Calculated properties

vdW-DF-cx predicts that Pd6SrSb4 [P-6m2, No. 187] has an average DOS within approximately ±0.4 eV of the Fermi level of 0.470 states/eV per atom.

DFT-PBEsol gives a neutral interstitial He atom (He_i) in plutonium(III) chloride (PuCl3) [P6_3/m, No. 176] (supercell size: 24 atoms) (remark: doubtful) an average DOS within approximately ±0.4 eV of the Fermi level of 1.688 states/eV per atom and a spin polarisation of the electronic states near the Fermi level of 100 %.

DFT-HSE06 gives Cu3TiO4 [Cm, No. 8] an average DOS within approximately ±0.4 eV of the Fermi level of 0.291 states/eV per atom.

GFN1-xTB (tight binding) gives corundum-type dititanium trioxide an average DOS within approximately ±0.4 eV of the Fermi level of 1.631 states/eV per atom.

r2SCAN+rVV10 predicts that Ga2TaTi3N2 [P3m1, No. 156] has an average DOS within approximately ±0.4 eV of the Fermi level of 0.418 states/eV per atom.

WC gives a Si-on-O substitution (Si_O) (next to 1 Al and 2 W) in AlWO4 [Cmmm, No. 65] (25% Si-doped) an average DOS within approximately ±0.4 eV of the Fermi level of 0.320 states/eV per atom.

BEEF-vdW gives Al7Cu2Hf3 [R-3m, No. 166] an average DOS within approximately ±0.4 eV of the Fermi level of 0.362 states/eV per atom.

DFT (LDA) predicts that CuKFCl2 [I4/mcm, No. 140] has an average DOS within approximately ±0.4 eV of the Fermi level of 0.237 states/eV per atom.

DFT-PBEsol predicts that Sn2AlTi5 [I4/mcm, No. 140] has an average DOS within approximately ±0.4 eV of the Fermi level of 1.138 states/eV per atom.

r2SCAN+SOC gives Sr4SbTe3 [Pm-3m] an average DOS within approximately ±0.4 eV of the Fermi level of 0.514 states/eV per atom.

DFT-HSE06 gives a neutral Hf-on-Ti antisite (Hf_Ti) (site 2 of 2) in Ti2HfN3 [P-1, No. 2] (supercell size: 24 atoms) an average DOS within approximately ±0.4 eV of the Fermi level of 0.324 states/eV per atom.

DFT-r2SCAN gives Pd5Pt4Ge4 [P-1, No. 2] an average DOS within approximately ±0.4 eV of the Fermi level of 0.321 states/eV per atom.